Simulation summary

Ni2AuTe6 in P-31m by r2SCAN => crystallographic density D$_x$ 8.194 g/cm^3, average nearest-neighbor distance 2.626 Å, length of lattice vector a 6.899 Å, unit cell dimension c 5.309 Å, average distance from the Ni site to its 6 nearest neighbors 2.603 Å
Ti3Te4 in C2/m by PBEsol => crystallographic density D$_x$ 6.749 g/cm^3, average nearest-neighbor distance 2.727 Å, length of lattice vector a 14.14 Å, cell parameter along the b axis 3.733 Å, unit cell dimension c 6.964 Å, β (conventional cell) 118.9 deg
Cu$_8$SiGe$_3$S$_{12}$ in P1 by r2SCAN => crystallographic density D$_x$ 4.159 g/cm^3, average nearest-neighbor distance 2.214 Å, length of lattice vector a 6.333 Å, cell parameter along the b axis 6.467 Å, unit cell dimension c 11.11 Å, average distance from the Cu site to its first coordination shell 2.438 Å
half-Heusler YNiBi, (001)-plane biaxial strain: -1% by r2SCAN => crystallographic density D$_x$ 8.962 g/cm^3, average nearest-neighbor distance 2.779 Å, shortest Bi–X distance (X in the first shell) 2.779 Å, distance from Bi to its farthest first-shell neighbor 2.779 Å, lattice strain Δd/d$_0$ of the (001) planes 0.467 %
CuMnS$_2$ in P6$_3$/mmc by PBEsol => crystallographic density D$_x$ 4.832 g/cm^3, average nearest-neighbor distance 2.174 Å, length of lattice vector a 3.247 Å, unit cell dimension c 13.74 Å, average distance from the Mn site to its 6 nearest neighbors 2.279 Å
NbPt2Se6 in C2/m by r²SCAN+D3(BJ) => crystallographic density D$_x$ 7.781 g/cm^3, average nearest-neighbor distance 2.523 Å, length of lattice vector a 12.13 Å, cell parameter along the b axis 3.655 Å, unit cell dimension c 10.27 Å, β (conventional cell) 116.3 deg
GaNi3 in R-3m by PBEsol => crystallographic density D$_x$ 9.281 g/cm^3, average nearest-neighbor distance 2.476 Å, length of lattice vector a 5.013 Å, unit cell dimension c 18.19 Å, average distance from the Ga site to its 12 nearest neighbors 2.500 Å
Sn$_2$Se$_3$Te in P3m1 by r²SCAN+rVV10 => crystallographic density D$_x$ 6.155 g/cm^3, average nearest-neighbor distance 2.833 Å, length of lattice vector a 3.892 Å, unit cell dimension c 12.38 Å, average distance from the Sn site to its 6 nearest neighbors 2.929 Å
Sc$_6$Ni$_2$Ru$_3$ in Immm by r2SCAN => crystallographic density D$_x$ 6.030 g/cm^3, average nearest-neighbor distance 2.715 Å, length of lattice vector a 4.509 Å, cell parameter along the b axis 6.249 Å, unit cell dimension c 13.49 Å, average distance from the Ni site to its 8 nearest neighbors 2.750 Å
Ga$_6$P$_2$AsSb$_3$ in P3m1 by r2SCAN => crystallographic density D$_x$ 5.113 g/cm^3, average nearest-neighbor distance 2.477 Å, length of lattice vector a 4.114 Å, unit cell dimension c 20.39 Å, average distance from the Ga site to its 4 nearest neighbors 2.532 Å
La$_4$Al$_2$O in I4/mmm by r2SCAN => crystallographic density D$_x$ 5.138 g/cm^3, average nearest-neighbor distance 2.808 Å, length of lattice vector a 4.901 Å, unit cell dimension c 16.84 Å, average distance from the Al site to its 9 nearest neighbors 3.409 Å
Sb$_7$AlN$_4$P$_4$ in P3m1 by r2SCAN => crystallographic density D$_x$ 4.391 g/cm^3, average nearest-neighbor distance 2.316 Å, length of lattice vector a 3.775 Å, unit cell dimension c 32.45 Å, average distance from the Sb site to its first coordination shell 2.388 Å
SnCdSSe in Pmmn by PBEsol => crystallographic density D$_x$ 6.177 g/cm^3, average nearest-neighbor distance 2.772 Å, length of lattice vector a 4.029 Å, cell parameter along the b axis 5.733 Å, unit cell dimension c 7.964 Å, average distance from the Cd site to its 6 nearest neighbors 2.797 Å
NiAu$_2$ in Cmmm, atomic ordering with Cmmm symmetry by r2SCAN => crystallographic density D$_x$ 16.42 g/cm^3, average nearest-neighbor distance 2.680 Å, length of lattice vector a 4.107 Å, cell parameter along the b axis 12.25 Å, unit cell dimension c 3.640 Å
Fe$_2$InSi in P4/mmm by PBEsol => crystallographic density D$_x$ 8.366 g/cm^3, average nearest-neighbor distance 2.463 Å, length of lattice vector a 2.813 Å, unit cell dimension c 6.385 Å, average distance from the In site to its 14 nearest neighbors 2.839 Å
Bi$_4$Ga$_4$Se$_8$TeS$_3$ in Pm by rev-vdW-DF2 => crystallographic density D$_x$ 6.011 g/cm^3, average nearest-neighbor distance 2.564 Å, length of lattice vector a 6.956 Å, cell parameter along the b axis 4.045 Å, unit cell dimension c 19.47 Å, β (conventional cell) 96.56 deg
Cd$_4$MgO$_5$ in I4/m by r2SCAN => crystallographic density D$_x$ 7.370 g/cm^3, average nearest-neighbor distance 2.226 Å, length of lattice vector a 7.335 Å, unit cell dimension c 4.640 Å, average distance from the Mg site to its 5 nearest neighbors 2.183 Å
Cd$_5$Pb$_3$S$_7$Te in Cm by HSE06 => crystallographic density D$_x$ 5.513 g/cm^3, average nearest-neighbor distance 2.596 Å, length of lattice vector a 14.19 Å, cell parameter along the b axis 8.696 Å, unit cell dimension c 7.516 Å, β (conventional cell) 93.98 deg
CaLaPd2As2 in P-3m1 by PBEsol => crystallographic density D$_x$ 7.055 g/cm^3, average nearest-neighbor distance 2.699 Å, length of lattice vector a 4.279 Å, unit cell dimension c 8.042 Å, average distance from the Ca site to its 12 nearest neighbors 3.168 Å
Pd$_9$NiSn$_2$ in P4/mmm by PBEsol => crystallographic density D$_x$ 11.57 g/cm^3, average nearest-neighbor distance 2.731 Å, length of lattice vector a 3.953 Å, unit cell dimension c 11.52 Å, average distance from the Sn site to its 12 nearest neighbors 2.796 Å
Si$_2$H$_6$Cl$_5$SeTa in Cmc2$_1$ by HSE06+D3 => crystallographic density D$_x$ 2.603 g/cm^3, average nearest-neighbor distance 1.865 Å, length of lattice vector a 8.423 Å, cell parameter along the b axis 13.26 Å, unit cell dimension c 11.41 Å, average distance from the Si site to its 3 nearest neighbors 1.474 Å
BeSiN2 in Pca21 by r2SCAN => crystallographic density D$_x$ 3.153 g/cm^3, average nearest-neighbor distance 1.704 Å, length of lattice vector a 4.983 Å, cell parameter along the b axis 5.885 Å, unit cell dimension c 4.678 Å [expt.: BeSiN2 (wurtzite, P63mc): density 3.24 g/cm³ (calculated from lattice parameters, X-ray)]
AgCd$_2$GaS$_4$ in Pm by r2SCAN => crystallographic density D$_x$ 4.634 g/cm^3, average nearest-neighbor distance 2.375 Å, length of lattice vector a 6.689 Å, cell parameter along the b axis 3.981 Å, unit cell dimension c 7.141 Å, β (conventional cell) 90.67 deg [expt.: AgCd2GaS4 (orthorhombic): density 4.726 g/cm³ (from X-ray cell)]
Pb$_3$SnSeTe$_2$S in Fmm2 by HSE06 => crystallographic density D$_x$ 7.386 g/cm^3, average nearest-neighbor distance 2.945 Å, length of lattice vector a 8.824 Å, cell parameter along the b axis 12.54 Å, unit cell dimension c 17.98 Å
Pt$_5$Al$_6$ in Immm by r2SCAN => crystallographic density D$_x$ 11.38 g/cm^3, average nearest-neighbor distance 2.572 Å, length of lattice vector a 4.207 Å, cell parameter along the b axis 6.259 Å, unit cell dimension c 12.60 Å, average distance from the Pt site to its first coordination shell 2.785 Å
Ti$_2$Si in I4/mcm by r2SCAN => crystallographic density D$_x$ 4.432 g/cm^3, average nearest-neighbor distance 2.574 Å, length of lattice vector a 6.141 Å, unit cell dimension c 4.920 Å, average distance from the Ti site to its 5 nearest neighbors 2.640 Å
Nb2Sn3Ge in Fdd2 by r2SCAN => crystallographic density D$_x$ 7.941 g/cm^3, average nearest-neighbor distance 2.817 Å, length of lattice vector a 5.665 Å, cell parameter along the b axis 18.44 Å, unit cell dimension c 9.842 Å, average distance from the Ge site to its 15 nearest neighbors 3.319 Å
CIP in Pmmn by HSE06+D3 => crystallographic density D$_x$ 2.550 g/cm^3, average nearest-neighbor distance 1.683 Å, length of lattice vector a 4.575 Å, cell parameter along the b axis 6.661 Å, unit cell dimension c 7.259 Å, average distance from the P site to its first coordination shell 1.537 Å
CrCoF$_6$ in R$\bar{3}$ by r2SCAN => crystallographic density D$_x$ 4.027 g/cm^3, average nearest-neighbor distance 1.881 Å, length of lattice vector a 4.928 Å, unit cell dimension c 13.23 Å, average distance from the Co site to its 6 nearest neighbors 1.939 Å
NbV$_2$Si$_6$ in C222 by r2SCAN => crystallographic density D$_x$ 5.059 g/cm^3, average nearest-neighbor distance 2.490 Å, length of lattice vector a 4.658 Å, cell parameter along the b axis 7.992 Å, unit cell dimension c 6.407 Å, average distance from the Si site to its first coordination shell 2.724 Å
MgLi2SnSe4 in I-4 by r2SCAN => crystallographic density D$_x$ 3.799 g/cm^3, average nearest-neighbor distance 2.550 Å, length of lattice vector a 5.982 Å, unit cell dimension c 11.55 Å, average distance from the Li site to its 4 nearest neighbors 2.566 Å [expt.: MgLi2SnSe4 (orthorhombic): density 3.867 g/cm³ (calculated from X-ray cell)]
Pt$_2$RuAl$_4$ in R3m by r2SCAN => crystallographic density D$_x$ 9.503 g/cm^3, average nearest-neighbor distance 2.560 Å, length of lattice vector a 2.869 Å, unit cell dimension c 44.05 Å, average distance from the Pt site to its 12 nearest neighbors 2.757 Å